Calculated properties

- H2O adsorbed on hydroxylated α-Al2O3(0001), with 5.1 terminal OH and 5.1 bridging OH per nm², coverage 0.73 per nm², intact: rev-vdW-DF2//r2SCAN+rVV10 (remark: not checked against measurements) adsorption energy, defined as E(adsorbate/surface) − E(surface) − E(free adsorbate) -0.95 eV
- Si3H8 on Si-terminated h-MoSi2(10-11): RPBE//rev-vdW-DF2 (remark: the same calculation in rev-vdW-DF2 missed its lab check) energy of adsorption (negative = exothermic) 0.26 eV, formation energy relative to SiH4(g) and H2(g) 0.46 eV
- SiH2(NMe2)2 adsorbed on bare TiN(100), coverage 0.86 per nm², intact: vdW-DF2 (remark: the same calculation in r2SCAN+rVV10 missed its lab check) adsorption energy, defined as E(adsorbate/surface) − E(surface) − E(free adsorbate) -1.46 eV
- Si3H8 adsorbed on Ru/Si-terminated CsCl-type RuSi(110) precovered with 1.2 dmbd per nm², 1.7 nm² cell, dmbd: 2,3-dimethylbutadiene: r2SCAN+rVV10//rev-vdW-DF2 (remark: the same calculation in rev-vdW-DF2 missed its lab check on clean surfaces; an adsorbate has partly split; it may split as it lands) energy of adsorption (negative = exothermic) -4.05 eV
- NH3* on rutile SnO2(110) fluorinated with 4.7 on-top and 4.7 bridging F per nm², coverage 0.78 per nm², intact: RPA@PBEsol//r2SCAN+rVV10 (remark: not checked against measurements; depends on the slab's thickness) adsorption energy, defined as E(adsorbate/surface) − E(surface) − E(free adsorbate) -1.10 eV
- thiophene adsorbed on bare NiSi(010), in the setting Pnma, whose b is the shortest axis, coverage 0.89 per nm², intact: vdW-DF2 (remark: not checked against measurements; the thin slab distorts; the surface is metastable, as it has a lower form) adsorption energy, defined as E(adsorbate/surface) − E(surface) − E(free adsorbate) -0.66 eV
- atomic Br adsorbed on Si0.5Ge0.5(100)-(2×1), with one H on each dimer atom, coverage 0.82 per nm²: rev-vdW-DF2//r2SCAN+rVV10 (remark: not checked against measurements; one random arrangement of the alloy; a bond of the surface opens) adsorption energy, defined as E(adsorbate/surface) − E(surface) − E(free adsorbate) -1.68 eV, E_ads (vs. ½ Br2) -0.44 eV
- Ti(N(CH3)2)2Cl2 adsorbed on Si-terminated C54-TiSi2(111): rev-vdW-DF2 (remark: this method missed its lab check) energy of adsorption (negative = exothermic) -1.73 eV, E_form (ref. Ti(s), CH4(g), NH3(g), HCl(g), H2(g)) -1.70 eV
- thiophene adsorbed on α-cristobalite SiO2(101) with 4.9 single silanols per nm², coverage 0.61 per nm², intact: RPBE-D3//r2SCAN+rVV10 (remark: the same calculation in r2SCAN+rVV10 missed its lab check) adsorption energy, defined as E(adsorbate/surface) − E(surface) − E(free adsorbate) -0.49 eV
- H2 adsorbed on (110)-oriented, Al/Ni-terminated NiAl after prior adsorption of 8.5 CH3 per nm², 0.94 nm² cell: optB88-vdW//rev-vdW-DF2 (remark: the same calculation in rev-vdW-DF2 missed its lab check on clean surfaces) energy of adsorption (negative = exothermic) -0.07 eV, ΔE_ads relative to the clean surface (positive = weaker adsorption) -0.02 eV
- AlMe3 adsorbed on hydroxylated monoclinic HfO2(-111), with 2.3 terminal OH, 2.3 bridging OH and 2.3 H2O per nm², coverage 0.76 per nm², intact: ωB97M-V//r2SCAN+rVV10 (remark: not checked against measurements; counts from the monomer, though the vapour can be largely dimers; a bond of the surface opens) adsorption energy, defined as E(adsorbate/surface) − E(surface) − E(free adsorbate) -1.63 eV
- Al(N(CH3)2)2F(ads) on aluminum/rhodium-terminated RhAl(110): r2SCAN+rVV10//rev-vdW-DF2 (remark: the same calculation in rev-vdW-DF2 missed its lab check) energy of adsorption (negative = exothermic) -2.96 eV, E_form (ref. Al(s), CH4(g), NH3(g), HF(g), H2(g)) -0.52 eV
- atomic O adsorbed on bare tetragonal SrTiO3(001), SrO-ended, coverage 0.83 per nm²: r2SCAN+rVV10 (remark: not checked against measurements; the real surface's reconstruction is left out) adsorption energy, defined as E(adsorbate/surface) − E(surface) − E(free adsorbate) -2.99 eV, E_ads (vs. ½ O2) -0.16 eV
- isobutane adsorbed on bare Cu(111), coverage 1.14 per nm², intact: vdW-DF2 (remark: the same calculation in r2SCAN+rVV10 missed its lab check) adsorption energy, defined as E(adsorbate/surface) − E(surface) − E(free adsorbate) -0.34 eV
- O2 adsorbed on Co/Si-terminated CoSi2(110): r2SCAN+rVV10//rev-vdW-DF2 (remark: the same calculation in rev-vdW-DF2 missed its lab check) energy of adsorption (negative = exothermic) -3.11 eV, formation energy relative to H2O(g) and H2(g) 1.86 eV
- N2 adsorbed on Rh(111) precovered with 6.0 N per nm², 1.01 nm² cell: optB88-vdW//rev-vdW-DF2 (remark: the same calculation in rev-vdW-DF2 missed its lab check on clean surfaces; the layer has a lower arrangement that the search missed) energy of adsorption (negative = exothermic) -0.57 eV, ΔE_ads relative to the clean surface (positive = weaker adsorption) 0.06 eV